Computed values

VMo4 [#12]; DFT (LDA) (remark: doubtful: it includes the strain energy of another functional's geometry); formation energy -0.06 eV/atom
Ga5Sb2AsSe3 [#25]; DFT-PBEsol; formation energy -0.31 eV/atom
Cs3Rb2CuSb2 [R-3m]; mBEEF (remark: doubtful: it includes the strain energy of another functional's geometry); formation energy -0.44 eV/atom
Sc3GeTe2 [#70]; DFT (LDA) (remark: doubtful: it includes the strain energy of another functional's geometry); formation energy -1.19 eV/atom